Calculations on Pt2VS6 [C2/m, no. 12] with HSE06+D3(BJ) yield a volume of 18.3 Å³/atom. Calculations on ordered Sc0.75In0.25N [Pmmn, no. 59] with PET-OMAD-S (machine-learned potential) yield a volume of 11.5 Å³/atom. Calculations on InAlNb4Hf4 [Cmmm, no. 65] with PBEsol yield a volume of 19.2 Å³/atom. With PBEsol, we obtain for KSnS3 [P-1] (-1.5% biaxial strain in the (001) plane) a volume of 26.8 Å³/atom.